[RPBE+D4] diffusion of the Si vacancy along the coincidence interface of Si-terminated CoSi2(111) with two sheets of graphene, 3:7 surface unit cell match, twist angle 10.9°, graphene strain 0.1% and 0.1% (remark: the same calculation in r2SCAN missed its lab check; an idealized interface; its electronic state is unsure; its dispersion energy is unsure): E_seg relative to the same defect in bulk CoSi2 (negative = bound) = -0.98 eV
[RPBE + defect scattering theory] orthorhombic PdSi in No. 62, off-center Cl on the Pd site (remark: not checked against measurements; only metastable, as the same atoms are lower as a pair): orientationally averaged specific residual resistivity (dilute limit) = 38.0 μΩ cm per at.%
[r2SCAN] clean Si(100)-p(2×2) buckled-dimer surface after addition of 5.1 Br atoms per nm², recoil ejection of SiBr from the surface, entire SiBr fragment knocked perpendicularly away from the surface, initially held by 3 Si–Si bonds with its Si atom 2.10 Å lower than the highest atom, lateral cell area 1.18 nm², 0 K (remark: Bader's method divides the host's own bonds unreliably): Bader charge on the kicked Si atom before the kick = 0.66 e, average Bader charge on the bonded Si neighbours prior to recoil = 0.18 e
[PBEsol + non-self-consistent spin-orbit coupling on rescaled r2SCAN geometries] cubic Nb3Al in No. 223, isolated [110] nanowire with a diameter of 0.86 nm, made, 24-atom Al6Nb18 repeat unit, axial transport at 300 K (remark: not checked against measurements; functionals differ widely on its moments; run without spin, though it may be magnetic): G_ball = 1.74 G₀, Sharvin conductance per unit cross section G_Sh/A = 0.239 ×10¹⁵ S/m², specific ballistic conductance (G/A) divided by its bulk value = 0.256, conductivity relative to bulk at the same constant relaxation time = 0.108
[harmonic transition-state theory on rev-vdW-DF2] Al(C2H5)3Cl* + Cu* → Al(C2H5)2Cl* + Cu(C2H5)* step on Al/Cu-terminated θ-phase CuAl2(101) (remark: this method missed its lab check on barriers; only an estimate, as no saddle converged): base-10 logarithm of the per-site forward rate constant in s⁻¹ at 200 °C and unit coverages = 9.2, base-10 logarithm of the per-site forward rate constant in s⁻¹ at 300 °C and unit coverages = 9.7, base-10 logarithm of the per-site forward rate constant in s⁻¹ at 400 °C and unit coverages = 9.9, log₁₀(k_−1/s⁻¹), reverse step, per site with θ = 1 for each reacting adsorbate, T = 300 °C = 4.7
[DD-PBE0 on HSE06 geometries] cubic BN in No. 216, vanadium atom occupying a B lattice site, charge +1, spin 1/2, about D2d symmetry, nucleus: B with 4 N at 1.55 to 1.57 Å, 4.44 Å from the atom with the most spin, mean of 8 alike: ¹¹B Fermi contact term A_iso = 0.27 MHz, b(¹¹B) (A∥ = a + 2b) = 0.28 MHz, e²qQ/h for ¹¹B = -0.17 MHz, N↑ − N↓ in the atom's Voronoi cell = 0.000 electrons
[HSE06] 4H-SiC in P63mc, Ga on Si's site next to O on C's site, in its lowest form at each charge (remark: not checked against measurements): relaxation volume in charge state -1 with the Fermi level at the valence band maximum = 6.8 Å3, defect relaxation volume in charge state -1 at E_F = E_CBM = 6.4 Å3, slope of defect formation energy vs. (001) biaxial tensile strain, charge state -1, Fermi level at VBM = -112 meV/%, strain sensitivity of the defect formation energy under [100] uniaxial tensile stress, signed minimum over orientations (q = -1, Fermi level at VBM) = -139 meV/%, upper limit over orientations of the formation energy vs. tensile strain slope, uniaxial stress along [100], charge -1, Fermi energy at the valence band edge = 47 meV/%
[binary-encounter-Bethe (BEB) theory on G0W0 levels//ωB97X-D3(BJ)] gaseous Zn(CF3)2, name: bis(trifluoromethyl)zinc (remark: not checked against measurements): σ_ion (total, electron impact, 100 eV) = 12.7 Å², σ_ion (total, electron impact, 200 eV) = 12.0 Å², σ_ion (total, electron impact, 500 eV) = 8.29 Å², σ_ion (total, electron impact, 1000 eV) = 5.40 Å²
[HSE06 on r2SCAN geometries] amorphous Ga2O3, Ga atom (bonded to 4 O; 2.63 Å from the defect) at interstitial H (charge +1; as a hydroxyl; nearest metals Ga at 2.4 Å, Ga at 2.5 Å, Ga at 2.5 Å, Ga at 2.6 Å and Ga at 3.0 Å) (remark: such values missed their lab check; a learned potential made the glass): nuclear quadrupole coupling constant C_Q of ⁷¹Ga = -12.7 MHz
[HSE06 on r2SCAN geometries] a-GaZnO (Ga:Zn = 1:2), Zn atom (neighbours O at 1.87, 1.96, 2.05 and 2.07 Å; nearest metal Ga at 2.89 Å; 2.5 Å from the defect) at interstitial H (charge +1; as a hydroxyl; nearest metals Zn at 2.5 Å, Zn at 2.5 Å, Zn at 2.5 Å, Zn at 2.8 Å and Zn at 2.8 Å) (remark: such values missed their lab check; a learned potential made the glass): ⁶⁷Zn quadrupolar coupling constant C_Q = -30.3 MHz, EFG asymmetry parameter η = 0.03
[B3LYP-D4/C-PCM with no outer waters] aqueous species Cd(C4H5O6)(H2O)6⁺, capped trigonal prismatic, singlet, ligand bound by 1 carboxyl O, protonated at alcohol O ×2 and carboxyl O; ligand, in any protonation state: L-tartrate: largest harmonic vibrational wave number ν̃ = 3834 1/cm
[r2SCAN+rVV10] tetragonal P42/nmc HfO2 with Ca and Mo substituting 3.12% and 3.12% of the cations, respectively, fully relaxed, single Hf30CaMoO64 SQS (remark: not checked against measurements): computed band-gap energy (counting any defect levels) = 2.68 eV